Formula  Symmetry  Case  Theory  Remark  Surface energy [J/m²]
Ti₂Sn(001) surface  Cmcm  8.9 Å film  r2SCAN+D3(BJ)  -  2.03
Ga₂BN₂P(100) surface  Imm2  8.0 Å film  HSE06  -  1.22
In₂Al₂P₃As(11-20) surface  P3m1  4.0 Å film  r²SCAN  -  0.61
Hf₂PdNi₃Al₂(11-20) surface  P3m1  8.2 Å film  PET-OMat-S (machine-learned potential)  -  1.88
ZrRh₃Ge₂(10-10) surface  P6₃/mmc  3.7 Å film  LDA  doubtful: it includes the strain energy of another functional's geometry  2.18
InSeO₃F(001) surface  P-1  13.0 Å film  r²SCAN  doubtful: it includes the strain energy of another functional's geometry  0.35
CoAgCu  C2/m  (100) surface, 11.9 Å film  EAM (force field)  -  1.57
Mg2CuAl  P4mm  (110) surface, 8.5 Å film  HSE06  doubtful: it includes the strain energy of another functional's geometry  0.82
SrTl(110) surface  Pm-3m  8.5 Å film  HSE06  doubtful: it includes the strain energy of another functional's geometry  0.55
InAl2P2Sb  P3m1  (11-20) surface, 6.1 Å film  SevenNet-0 (machine-learned potential)  -  0.47
YInSe₃(010) surface  P2₁/m  4.1 Å film  PBEsol  -  0.36
Rh₂Cu₅(110) surface  C2/c  8.3 Å film  HSEsol  doubtful: it includes the strain energy of another functional's geometry  2.03